Simulation summary

At the r2SCAN level, Zr4GeC2 [Cmcm] shows a D(EF) of 0.43 per eV per atom.